{"compound": "monoclinic Nb2MoAl7Co", "space_group": "Cm", "method": "HISS", "volume [Å³ per atom]": 14.9}
{"compound": "rhombohedral ordered Hg0.25Zn0.75S0.5Se0.5", "space_group": "R3m", "system": "(0001) biaxial strain, ε = -1%", "method": "Stillinger-Weber (force field)", "volume [Å³ per atom]": 22.2}